Simulation summary

## bare Co(0001) versus methylated amorphous SiO2 (a model of SiOCH), with 2.8 Si-CH3 and 1.4 OH per nm², initial uptake of bis(ethylcyclopentadienyl)ruthenium after the inhibitor acetylacetone (enol) (100 Pa; a full layer wherever it stays), precursor at 10 Pa
transition-state theory on r2SCAN+rVV10 (no better than guessing on published processes) results
remark: this method missed its lab check on sticking probabilities; first steps on ideal surfaces, not a film's selectivity; one patch of a glass that a learned potential made; the limits are for a further step that takes 1 s or no time; the slab may have a lower form; this approach missed its lab check on selectivity; uptake on Co(0001) may be too high; uptake on SiOCH may be too high
lower limit of log10 of the uptake-rate ratio Co(0001)/SiOCH at 150 °C: -8.8
upper estimate of log10 of the uptake rate on Co(0001) relative to SiOCH at 150 °C: -4.8